Simulation summary

Cr2Pd3Pt3 [#69] by PBEsol (remark: not the ground state) => density of electronic states g(E) within roughly 0.4 eV on either side of the Fermi level 1.324 states/eV per atom, largest single-site spin moment (m_max) 2.785 μB
AlScSnZn [#47] by SevenNet-l3i5 (machine-learned potential) => G_VRH 25.59 GPa, VRH Young's modulus 68.14 GPa, Poisson's ratio ν_H in the Hill approximation 0.332, longitudinal wave speed c_L in a polycrystal 4.265 km/s, shear sound speed (polycrystalline) 2.141 km/s, Debye temperature from elastic constants 267.7 K
ordered Ta0.5Nb0.5C [#6] by LDA (remark: doubtful: it includes the strain energy of another functional's geometry) => enthalpy of formation -0.66 eV atom⁻¹
AlBiHRb [#156] by HSEsol => electron effective mass 0.08 m₀
TlAt [Fm-3m] by PBEsol => volume 42.5 Å³/atom
GaPu [#166] by LDA (remark: not the ground state; doubtful: it relaxed to a cell whose proportions differ from the given one's by over 8%) => enthalpy of formation -0.37 eV atom⁻¹
C20H12N4S4 [#15], under 1 GPa pressure by rVV10 => lowest ω_opt(Γ) (< 0 if imaginary) 31.35 cm^-1
beta-acetonitrile (C2H3N) [Cmc21], at 3 GPa by LDA => calculated bandgap energy 5.80 eV
As2CuU [#129], +1% (001) biaxial strain by PBEsol => calculated bandgap energy 0.00 eV
Al3C4Mo [#166], at the lattice parameters of Ti3MoC4 by r2SCAN => compression modulus 190 GPa
ordered CaSn0.5Ge0.5O3 [#87], at the lattice parameters of Ca2TiGeO6 by GW (G0W0 from PBEsol) => calculated lowest direct bandgap 4.904 eV, median ħω of optical transitions 11.89 eV
C16H4F6P2Se2 [#2] by HSE06+D3(BJ) => enthalpy of formation -0.25 eV atom⁻¹
Co4FeMn4Pt [#99] by PBEsol => volume 11.5 Å³/atom
Sr2Cu2O5 [Pbam], -3% uniaxial strain along [001] by HSE06 => volume 12.2 Å³/atom
Al5AuMoTi [#25] by PET-MAD-S 1.6 (machine-learned potential) => compression modulus 127 GPa
gray As [R-3m], +2% uniaxial strain along [1-100] by rVV10 => calculated bandgap energy 0.00 eV; vs lab value: unstrained As (grey amorphous): band gap = 1.2 eV (300 K)